DFT results

| Crystal | Space group | System | Method | Remark | Result |
|---|---|---|---|---|---|
| AgIn4 | I4/m | (110) surface, 9.8 Å film | hybrid DFT (HSE06) | doubtful: the k-mesh, or the interpolation on it, may be too coarse | near-Fermi-level density of states (DOS, window half-width ≈ 0.2 eV) 0.379 states/eV per atom |
| UPtAl | P-62m | (10-10) surface, 17.8 Å film | DFT (LDA) | - | near-Fermi-level density of states (DOS, window half-width ≈ 0.2 eV) 2.160 states/eV per atom; DOS spin polarization near EF 67.98 %; largest local spin magnetic moment μ_spin 2.163 μB |